DFT results

Task: estimate the r²SCAN on HSE06 geometries result for the Y_Al-C_O complex in α-Al₂O₃ [R-3c, no. 167] (charge 0, spin 1, about C1 symmetry, nucleus: O with 4 Al at 1.85 to 1.99 Å, 2.63 Å from the atom with the most spin).
Answer: ¹⁷O nuclear quadrupole coupling e²Qq/h 2.38 MHz and Voronoi spin population of the atom 0.052 electrons

Q: What does r²SCAN on HSE06 geometries give for Pb_Zr in monoclinic ZrO₂ [P2₁/c, no. 14] (charge -1, spin 1/2, about C1 symmetry, nucleus: O with 3 Zr at 2.13 to 2.21 Å and 1 Pb at 2.31 Å, 2.31 Å from the atom with the most spin) (remark: this charge is never the stable one)?
A: The ¹⁷O nuclear quadrupole coupling e²Qq/h is -1.24 MHz and the Voronoi spin population of the atom is 0.107 electrons.

Q: What does r²SCAN on HSE06 geometries give for the S_O-B_Si complex in α-quartz SiO₂ [P3₂21, no. 154] (charge +2, spin 1/2, about C1 symmetry, nucleus: O with 2 Si at 1.60 to 1.65 Å, 2.97 Å from the atom with the most spin)?
A: The ¹⁷O nuclear quadrupole coupling e²Qq/h is -5.39 MHz and the Voronoi spin population of the atom is 0.015 electrons.

Task: estimate the r²SCAN on HSE06 geometries result for Fe_Ti in rutile (TiO₂) (charge -1, spin 5/2, about D2h symmetry, nucleus: O with 2 Ti at 1.90 to 1.92 Å and 1 Fe at 2.00 Å, 2.0 Å from the atom with the most spin, mean of 4 alike).
Answer: ¹⁷O nuclear quadrupole coupling e²Qq/h 1.58 MHz and Voronoi spin population of the atom 0.118 electrons

Q: What does r²SCAN on HSE06 geometries give for Pt_Hf in ordered Hf₀.₅Zr₀.₅O₂ [Pc, no. 7] (polar orthorhombic phase, Hf and Zr in alternate (001) planes, charge -1, spin 1/2, about C1 symmetry, nucleus: O with 1 Pt at 2.07 Å, 2 Zr at 2.18 to 2.27 Å and 1 Hf at 2.26 Å, 2.07 Å from the atom with the most spin)?
A: The ¹⁷O nuclear quadrupole coupling e²Qq/h is -4.44 MHz and the Voronoi spin population of the atom is 0.011 electrons.

Task: estimate the r²SCAN on HSE06 geometries result for Nb_Mg in cubic MgO [Fm-3m, no. 225] (charge +2, spin 1/2, about D4h symmetry, nucleus: O with 6 Mg at 2.05 to 2.12 Å, 4.7 Å from the atom with the most spin, mean of 8 alike).
Answer: ¹⁷O nuclear quadrupole coupling e²Qq/h -0.08 MHz and Voronoi spin population of the atom 0.001 electrons

Q: What does hybrid DFT (HSE06) give for the V_O-Si_Y complex in C-type Y₂O₃ (charge +2, spin 1/2, on the Y site with 6 O at a mean 2.28 Å, about C1 symmetry, nucleus: O with 4 Y at 2.19 to 2.34 Å, 2.19 Å from the atom with the most spin) (remark: the sign means little, as η is near 1)?
A: The ¹⁷O nuclear quadrupole coupling e²Qq/h is -0.77 MHz and the η is 0.92.

Task: estimate the r²SCAN on HSE06 geometries result for the Si_Ge-N_O complex in rutile GeO₂ [P4₂/mnm, no. 136] (charge 0, spin 1/2, about C2v symmetry, nucleus: O with 3 Ge at 1.87 to 1.92 Å, 2.72 Å from the atom with the most spin, mean of 4 alike).
Answer: ¹⁷O nuclear quadrupole coupling e²Qq/h 7.66 MHz and Voronoi spin population of the atom 0.018 electrons

Task: estimate the r²SCAN on HSE06 geometries result for the Oᵢ-Zr_Hf complex in orthorhombic HfO₂ [Pca2₁, no. 29] (charge +1, spin 1/2, about C1 symmetry, nucleus: O with 1 O at 1.31 Å, 1 Hf at 2.14 Å and 1 Zr at 2.20 Å, part of the defect and with the most spin) (remark: this charge is never the stable one; the electron may be partly the host's own; the sign means little, as η is near 1).
Answer: ¹⁷O nuclear quadrupole coupling e²Qq/h -13.3 MHz

Task: estimate the hybrid DFT (HSE06) result for Ti on Hf's site in HfSiO4 [I41/amd] (charge -1, spin 1/2, about D2d symmetry, nucleus: O with 1 Si at 1.62 Å and 2 Hf at 2.12 to 2.25 Å, 4.05 Å from the atom with the most spin, mean of 8 alike) (remark: the sign means little, as η is near 1).
Answer: ¹⁷O nuclear quadrupole coupling e²Qq/h -2.84 MHz and η 0.93

Task: estimate the r²SCAN on HSE06 geometries result for the Hf_La-Hf_La complex in hexagonal La₂O₃ (charge +1, spin 1/2, about C1 symmetry, nucleus: O with 1 Hf at 2.02 Å and 3 La at 2.46 to 2.72 Å, part of the defect, 2.02 Å from the atom with the most spin) (remark: this charge is never the stable one).
Answer: ¹⁷O nuclear quadrupole coupling e²Qq/h 0.92 MHz and Voronoi spin population of the atom 0.010 electrons

Task: estimate the r²SCAN on HSE06 geometries result for the V_B-O_N complex in cubic BN (charge 0, spin 1, about C3v symmetry, nucleus: O with 3 B at 1.53 Å, part of the defect, 2.8 Å from the atom with the most spin).
Answer: ¹⁷O nuclear quadrupole coupling e²Qq/h 8.12 MHz and Voronoi spin population of the atom 0.003 electrons

Q: What does r²SCAN on HSE06 geometries give for the N_O-N_O complex in zircon (ZrSiO₄) (charge +1, spin 1/2, about C1 symmetry, nucleus: O with 1 Si at 1.62 Å and 2 Zr at 2.09 to 2.42 Å, 2.64 Å from the atom with the most spin) (remark: a lower, rearranged state exists)?
A: The ¹⁷O nuclear quadrupole coupling e²Qq/h is -2.91 MHz and the Voronoi spin population of the atom is 0.030 electrons.

Q: What does r²SCAN on HSE06 geometries give for Be on Ga's site next to a vacancy of O in β-Ga2O3 [C2/m] (charge 0, spin 1/2, on the Ga site with 4 O at a mean 1.84 Å and the O site with 3 Ga at a mean 1.91 Å, about Cs symmetry, nucleus: O with 3 Ga at 1.83 to 1.93 Å, 1.93 Å from the atom with the most spin, mean of 2 alike) (remark: this charge is never the stable one)?
A: The ¹⁷O nuclear quadrupole coupling e²Qq/h is 6.71 MHz and the Voronoi spin population of the atom is 0.032 electrons.

Task: estimate the r²SCAN on HSE06 geometries result for Rh_Zn in wurtzite ZnO [P6₃mc, no. 186] (charge +1, spin 1, about C3v symmetry, nucleus: O with 4 Zn at 1.96 to 1.98 Å, 4.97 Å from the atom with the most spin, mean of 6 alike).
Answer: ¹⁷O nuclear quadrupole coupling e²Qq/h -0.25 MHz and Voronoi spin population of the atom 0.006 electrons

Q: What does r²SCAN on HSE06 geometries give for the Mg_Ti-F_O complex in tetragonal SrTiO₃ (charge 0, spin 1/2, on the O site with 4 Sr and 2 Ti at a mean 2.49 Å, about C1 symmetry, nucleus: O with 1 Ti at 2.02 Å, 1 Mg at 2.04 Å and 3 Sr at 2.72 to 2.83 Å, with the most spin) (remark: this charge is never the stable one; some of the distortion may be the host's own)?
A: The ¹⁷O nuclear quadrupole coupling e²Qq/h is -10.1 MHz and the Voronoi spin population of the atom is 0.574 electrons.